Computed values

- Pt3PdSi4 (#6): DFT-PBEsol near-Fermi-level density of states (DOS, window half-width ≈ 0.4 eV) 0.244 states/eV per atom
- WSTe (R3m), sheet, 2 layers: PBE+D3(BJ) (remark: doubtful) E_vac − E_CBM 5.5 eV